{"formula": "amorphous InGaZnO_x (In/Ga/Zn molar ratio 2/1/1)", "case": "metal with a share of the trapped electrons at interstitial H (charge -1; with two electrons trapped on metals)", "xc": "HSE06 ΔSCF on r2SCAN geometries", "remark": "not checked against measurements; a learned potential made the glass; most sites may ionize in a larger cell; some sites aren't minima in HSE06; most sites include a lasting rearrangement of the glass; most sites are probably less stable than at charge +1", "1σ scatter in ΔEB(In 3d) over 36 sites where the atom is In [eV]": 0.32}
{"formula": "amorphous In-Zn oxide (In:Zn = 1:1)", "case": "metal with a share of the trapped electrons at interstitial H (charge -1; with two electrons trapped on metals)", "xc": "r2SCAN ΔSCF", "remark": "not checked against measurements; a learned potential made the glass; most sites may ionize in a larger cell; some sites aren't minima in HSE06; most sites include a lasting rearrangement of the glass; most sites are probably less stable than at charge +1", "1σ scatter in ΔEB(In 3d) over 21 sites where the atom is In [eV]": 0.23}